First-principles data

compound; space group; system; functional; remark; result
amorphous In-Ga-Zn-O (In:Ga:Zn = 2:3:1); -; O atom (neighbours Ga at 1.82 Å (which has 4 O), In at 2.04 Å (6 O), In at 2.13 Å (5 O)), melt-quench model no. 4, without defects, 1 eV smearing, energy calibration from the experimental ZnO peak position; r2SCAN with half a core hole; "such values missed their lab check; a learned potential made the glass"; "O K-edge absorption onset at a cross section of 0.25 Mb 531.82 eV; absorption-weighted mean photon energy ⟨E⟩ at the O K edge from 528 to 548 eV 538.99 eV; E_peak (O K-edge XAS, peak 1 of 2) 537.7 eV; energy of the 2nd of 2 peaks in the O K-edge XANES 543.1 eV"
single Pd atom adsorbed on monolayer MoSe2; -; -; transition-state theory on PBEsol with r2SCAN+rVV10's prefactor; the same calculation in r2SCAN+rVV10 missed its lab check on barriers; "surface-diffusion hop rate per path, lowest-barrier direction, 25 °C 26000 s⁻¹; surface-diffusion hop rate per path, lowest-barrier direction, 100 °C 1.2e+06 s⁻¹; surface-diffusion hop rate per path, lowest-barrier direction, 250 °C 9.3e+07 s⁻¹; surface-diffusion hop rate per path, lowest-barrier direction, 400 °C 1e+09 s⁻¹"
the aqueous cleavage of the Si-Si bond of Si(OH)3-Si(GeH3)3 (a cluster model of SiGe) by OH⁻; -; 3 further explicit waters, etchant at 1 mol/L, associative path; B3LYP-D4/C-PCM; this method missed its lab check; rise in G at 25 °C evaluated between the same two points as the ωB97M-V barrier 68.8 kJ mol⁻¹
pre-reactive complex in the gas-phase insertion reaction of MoBr4 with SiCl2 to give Mo(SiBrCl2)Br3; -; triplet spin state; PBE0-D3(BJ)//ωB97X-D3(BJ); not checked against measurements; enthalpy relative to the separated reactants at 298 K -40.5 kJ mol⁻¹
a-GaZnO (Ga:Zn = 5:1); -; "O atom (bonded to 2 Ga and 1 Zn; to 3 Ga and 1 Zn without the defect; 3.49 Å from the defect) at an O vacancy holding two H (charge +2; as one H on metal and a hydroxyl; the missing O was bonded to 3 Ga; nearest metals Ga at 1.9 Å, Ga at 2.0 Å, Ga at 2.1 Å, Zn at 3.0 Å and Ga at 3.1 Å)"; HSE06 on r2SCAN geometries; "such values missed their lab check; a learned potential made the glass"; nuclear quadrupole coupling constant C_Q of ¹⁷O 3.50 MHz
ordered In0.25Al0.75As; P-43m; interstitial P (P_i), chemically ordered alloy; r2SCAN meta-GGA; -; "nearest-neighbour P–Al distance, charge state +1 2.25 Å; nearest-neighbour P–Al distance, charge state -1 2.26 Å"
uncovered W(110) substrate; -; one impact of a neutral 50 eV Ar atom, 55° off normal, 0 K slab, initial line of flight 1.26 and 1.01 Å from two W atoms of the top layer, depth z positive into the slab from the outermost host atom; r2SCAN molecular dynamics; one trajectory, not a mean; projectile KE after 74.8 fs 38.85 eV
rhenium (Re); P6_3/mmc; V solute atom at an Re lattice site near the I2 SF on (0001); r2SCAN meta-GGA; -; "vanadium Bader net charge at the nearest site to the fault plane 1.07 e; distance between vanadium and its closest atom, for V on the site nearest the fault plane 2.716 Å; Bader charge on V in the bulk-like region far from the fault 1.09 e; nearest-neighbor distance of V far from the fault 2.732 Å; ΔV_rel at a site remote from the fault plane -0.8 Å³"
BF3 adsorbed on bare Ti(0001); -; coverage 0.84 per nm², intact; vdW-DF2; at best metastable, as a reacted form is lower in r2SCAN+rVV10; shortest bond from adsorbate B to surface Ti 2.46 Å
monoclinic zirconium oxide; -; Ni-on-Zr substitution (Ni_Zr), charge -1, spin 1/2, about C1 symmetry, nucleus: O with 1 Ni at 2.00 Å and 3 Zr at 2.18 to 2.30 Å, 2.0 Å from the atom with the most spin; PBEsol on HSE06 geometries; -; "isotropic hyperfine interaction with the oxygen-17 nucleus -5.56 MHz; ¹⁷O anisotropic hfi parameter (A∥ − a)/2 1.63 MHz; ¹⁷O NQCC -4.00 MHz; N↑ − N↓ in the atom's Voronoi cell -0.005 electrons"
zircon-type ZrSiO4; -; vacancy on the O sublattice paired with interstitial H (V_O–H_i), charge 0, spin 1/2, about Cs symmetry, nucleus: Si with 4 O at 1.63 Å, 3.62 Å from the atom with the most spin; HSE06 hybrid DFT; "this charge is never the stable one; the isotropic part lacks core polarization"; "²⁹Si A-tensor principal component of least magnitude -32.7 MHz; middle principal silicon-29 HFC value by magnitude -32.8 MHz; largest-magnitude principal value of the ²⁹Si hyperfine tensor -35.2 MHz"
hafnium diboride (HfB2); P6/mmm; Si-on-B substitution (Si_B); r2SCAN meta-GGA; -; "Bader charge on Si 0.77 e; local magnetic moment on Si 0 μ_B; trace of the relaxation volume tensor 8.7 Å³; nearest Si–B separation 1.95 Å"
reaction MoCp2* → Mo(Cp)* + (Cp)* on Mo/Si-terminated tetragonal MoSi2(110); -; -; optB88-vdW//rev-vdW-DF2; this method puts whole depositions too far uphill; ΔEr (each adsorbed species calculated separately) 0.05 eV
niobium metal (Nb); Im-3m; Au_Nb at the 1/2⟨111⟩ screw dislocation, b = 1/2⟨111⟩, line direction ⟨111⟩, defect spacing of 8.5 Å along the line; DFT (PBEsol); -; "shortest interatomic distance to Au in the bulk crystal 2.85 Å; Löwdin charge of Au in the bulk 0.64 e"
bare Ru(0001); -; ordered monolayer of the sulfonic acid C6H6O3S (R-SO3H → RSO3* + ½ H2, R = phenyl), 3.17 molecules per nm², 1 per cell; r2SCAN+rVV10 on rev-vdW-DF2 geometries; "this kind of calculation missed its lab check; such changes were mostly too negative"; ΔWF upon coating -2.74 eV
α-cristobalite SiO2(101) with 4.9 single silanols per nm²; -; "O atom (in CrHO3; bonded to Cr; one of 2 alike) of the adsorbed product of the step O-CrO2Cl* + H2O → O-CrO2(OH)* + HCl (earlier: CrO2Cl2 binds at O-H and loses Cl as HCl), coverage 0.61 per nm²"; r2SCAN on r2SCAN+rVV10 geometries; "the product may have lower forms; less sure, as electrons probably drifted into a level that the hole pulls down"; "final-state partial charge on O from Bader analysis, including the charge of the core hole -0.41 e; Bader electrons gained by the adsorbate upon core-hole creation (overestimates the charge transfer) 0.34"